Computed values

Within r2SCAN meta-GGA, a Ga atom (with a share of the trapped electrons; neighbours O at 1.89, 1.91 and 1.95 Å; nearest metal Ga at 2.47 Å; 4.14 Å from the defect) at interstitial H (charge -1; as a hydroxyl; nearest metals Ga at 2.5 Å, Ga at 2.7 Å, Ga at 3.1 Å, Ga at 3.3 Å and Ga at 3.3 Å) in amorphous gallium zinc oxide with an atomic Ga:Zn ratio of 2:1 (remark: a learned potential made the glass; metals trap two of the electrons; includes a lasting rearrangement of the glass) is found to have a sphere-projected s population difference for the same atom (defective minus defect-free) of 0.10.